Computed values

| Crystal | Symmetry | System | Method | Remark | Average volume per atom [Å3/atom] |
|---|---|---|---|---|---|
| Ni2ZnCa2 | C2/m | - | r2SCAN-L | - | 19.0 |
| Hg3CdTeSe3 | Cm | - | PET-OMat-S (machine-learned potential) | - | 32.1 |
| ZnMg3O4 | Pm-3m | at 5 GPa | HSE | - | 9.2 |
| Hf5Pd | P4/mmm | - | r²SCAN | - | 20.9 |
| AlIn3N4 | P-43m | - | MACE-MPA-0 (machine-learned potential) | - | 14.5 |
| BiNiSe | Pmn21 | - | optPBE-vdW | - | 21.6 |
| Ni2ScGe2 | I4/mmm | - | r²SCAN | - | 14.9 |
| Ga3ZnSr2 | Pmm2 | - | GGA-PBEsol | doubtful: it relaxed to a cell whose proportions differ from the given one's by over 8% | 24.9 |